DFT results

compound & symmetry & case & theory & remark & γ$_{surf}$ [J m-2] \\
\hline
(010) Ti$_5$In surface & Amm2 & thickness t = 4.4 Å & r2SCAN+D3(BJ) & - & 2.09 \\
(10-10) Zr$_3$RhCo$_2$Ga$_3$ surface & P-62m & thickness t = 6.0 Å & DFT (r2SCAN) & - & 2.30 \\
In2AlNP2 & Imm2 & (100) surface, 9.4 Å film & MACE-MPA-0 (machine-learned potential) & - & 0.41 \\
YRh2B2C & I4/mmm & (100) surface, 7.5 Å film & DFT-LDA & doubtful: it includes the strain energy of another functional's geometry & 2.28 \\
(110) Hf$_2$Au$_3$ surface & I4/mmm & thickness t = 4.9 Å & PET-OMat-S (machine-learned potential) & - & 1.20 \\
(100) CuBiSF$_2$ surface & Cmcm & thickness t = 5.8 Å & SevenNet-0 (machine-learned potential) & - & 0.35 \\
(110) RhNiCuZn surface & F-43m & thickness t = 6.1 Å & DFT (PBEsol) & - & 1.97 \\
LaRh2SbAs & P4/nmm & (100) surface, 4.4 Å film & vdW-DF-C09 & doubtful: it includes the strain energy of another functional's geometry & 1.21 \\
SrIn2I4 & C2/m & (100) surface, 18.2 Å film & hybrid DFT (HSE06) & - & 0.03 \\
(11-20) MgHg$_3$SeTe$_3$ surface & R3m & thickness t = 6.8 Å & DFT (PBEsol) & - & 0.23 \\
(100) Co$_2$AgCu surface & I4/mmm & thickness t = 7.1 Å & vdW-DF & doubtful: it includes the strain energy of another functional's geometry & 1.42 \\
(010) Cd$_4$ZnS$_4$Se surface & Imm2 & thickness t = 6.1 Å & DFT (PBEsol) & - & 0.45 \\
(11-20) Mo$_3$Co$_2$NiSi$_3$ surface & P3m1 & thickness t = 5.7 Å & DFT (r2SCAN) & - & 2.11 \\
(001) Ta$_8$Nb$_3$ surface & C2/m & thickness t = 10.9 Å & DFT (r2SCAN) & - & 2.91 \\
(100) Pt$_5$Ag surface & Cmmm & thickness t = 7.9 Å & EAM (force field) & - & 2.02 \\
(110) Fe$_2$Ir$_5$Ni$_2$ surface & C2/m & thickness t = 10.6 Å & HISS & not the ground state; doubtful: it includes the strain energy of another functional's geometry & 2.59 \\
(11-20) Al$_3$B$_2$As$_5$ surface & R3m & thickness t = 3.7 Å & rev-vdW-DF2 & doubtful: it includes the strain energy of another functional's geometry & 0.60 \\
copper aluminium diselenide (CuAlSe$_2$) & P4$_2$/m & (101)-oriented surface, thickness t = 4.2 Å & r2SCAN+D3(BJ) & - & 0.52 \\
(110) Ti$_5$MoZn$_4$ surface & P4/mmm & thickness t = 6.7 Å & SevenNet-l3i5 (machine-learned potential) & - & 1.45 \\
NdSF & P4/nmm & (100) surface, 5.8 Å film & CHGNet 0.3.0 (machine-learned potential) & - & 0.72 \\
(010) CrPtNi$_3$ surface & C2/m & thickness t = 3.6 Å & DFT (PBEsol) & - & 2.72 \\
(110) W$_3$Cr surface & Fm-3m & thickness t = 4.4 Å & r2SCAN+rVV10 & doubtful: it includes the strain energy of another functional's geometry & 3.58 \\
IrSnSe & P21/c & (010) surface, 9.5 Å film & PET-MAD-S 1.6 (machine-learned potential) & - & 1.07 \\
(100) CaCoNiGe$_2$ surface & I-4m2 & thickness t = 4.0 Å & DFT (PBEsol) & - & 1.40 \\